DFT results

Crystal & Symmetry & Case & Theory & Remark & Result \\
\hline
baddeleyite-type hafnium oxide & - & W on the Hf site, charge-state-specific ground-state geometry & DD-r2SCAN & the supercell may bias an open shell's anisotropy; not checked against measurements & lowest principal value of the elastic dipole (positive if it expands the crystal) (charge +1, Fermi level at the valence band top) -10.5 eV; middle principal value of the elastic dipole (positive if it expands the crystal) (charge +1, Fermi level at the valence band top) -5.1 eV; highest principal value of the elastic dipole (positive if it expands the crystal) (charge +1, Fermi level at the valence band top) -3.8 eV \\
4H-silicon carbide & - & Ru on the Si site, charge-state-specific ground-state geometry & r2SCAN & not checked against measurements & lowest principal value of the elastic dipole (positive if it expands the crystal) (charge 0) 7.3 eV; middle principal value of the elastic dipole (positive if it expands the crystal) (charge 0) 7.3 eV; highest principal value of the elastic dipole (positive if it expands the crystal) (charge 0) 7.6 eV \\
wurtzite gallium nitride & - & interstitial W atom, in the lowest-energy configuration along its migration path & PBEsol & a rival form or path lies close; the supercell may bias an open shell's anisotropy; not checked against measurements & lowest principal value of the elastic dipole (positive if it expands the crystal) (charge +2, Fermi level at the valence band top) 21.2 eV; middle principal value of the elastic dipole (positive if it expands the crystal) (charge +2, Fermi level at the valence band top) 25.4 eV; highest principal value of the elastic dipole (positive if it expands the crystal) (charge +2, Fermi level at the valence band top) 35.8 eV \\
α-alumina & - & Mg on the Al site, charge-state-specific ground-state geometry & HSE06 & the supercell may bias an open shell's anisotropy; not checked against measurements & lowest principal value of the elastic dipole (positive if it expands the crystal) (charge +1, Fermi level at the valence band top) 7.9 eV; middle principal value of the elastic dipole (positive if it expands the crystal) (charge +1, Fermi level at the valence band top) 9.6 eV; highest principal value of the elastic dipole (positive if it expands the crystal) (charge +1, Fermi level at the valence band top) 16.4 eV \\
wurtzite aluminum nitride & P6$_{3}$mc & Ru on the Al site, charge-state-specific ground-state geometry & HSE06 & the spin is unsure; not checked against measurements & lowest principal value of the elastic dipole (positive if it expands the crystal) (charge -1, Fermi level at the valence band top) -4.5 eV; middle principal value of the elastic dipole (positive if it expands the crystal) (charge -1, Fermi level at the valence band top) 16.4 eV; highest principal value of the elastic dipole (positive if it expands the crystal) (charge -1, Fermi level at the valence band top) 16.4 eV \\
C & Fd-3m & interstitial C next to interstitial C, in its lowest form at each charge & HSE06 & - & lowest principal value of the elastic dipole (positive if it expands the crystal) (charge +1, Fermi level at the valence band top) 19.4 eV; middle principal value of the elastic dipole (positive if it expands the crystal) (charge +1, Fermi level at the valence band top) 22.1 eV; highest principal value of the elastic dipole (positive if it expands the crystal) (charge +1, Fermi level at the valence band top) 122.1 eV \\
diamond cubic silicon & Fd$\bar{3}$m & lattice vacancy paired with a substitutional N dopant, in the lowest-energy configuration along its migration path & PBEsol & the same calculation in r2SCAN missed its lab check & lowest principal value of the elastic dipole (positive if it expands the crystal) (charge 0) -36.7 eV; middle principal value of the elastic dipole (positive if it expands the crystal) (charge 0) -23.5 eV; highest principal value of the elastic dipole (positive if it expands the crystal) (charge 0) -4.6 eV \\
monoclinic zirconia & - & interstitial Ti atom, in the lowest-energy configuration along its migration path & r2SCAN & not checked against measurements & lowest principal value of the elastic dipole (positive if it expands the crystal) (charge +2, Fermi level at the valence band top) -2.3 eV; middle principal value of the elastic dipole (positive if it expands the crystal) (charge +2, Fermi level at the valence band top) 9.1 eV; highest principal value of the elastic dipole (positive if it expands the crystal) (charge +2, Fermi level at the valence band top) 20.3 eV \\
bixbyite indium oxide & - & Co on the In site, charge-state-specific ground-state geometry & DD-r2SCAN & the supercell may bias an open shell's anisotropy; not checked against measurements & lowest principal value of the elastic dipole (positive if it expands the crystal) (charge 0) -10.0 eV; middle principal value of the elastic dipole (positive if it expands the crystal) (charge 0) -8.6 eV; highest principal value of the elastic dipole (positive if it expands the crystal) (charge 0) -7.8 eV \\
beta-silicon nitride & - & interstitial H atom, charge-state-specific ground-state geometry & DD-r2SCAN & not checked against measurements & lowest principal value of the elastic dipole (positive if it expands the crystal) (charge -1, Fermi level at the valence band top) 3.0 eV; middle principal value of the elastic dipole (positive if it expands the crystal) (charge -1, Fermi level at the valence band top) 4.9 eV; highest principal value of the elastic dipole (positive if it expands the crystal) (charge -1, Fermi level at the valence band top) 12.7 eV \\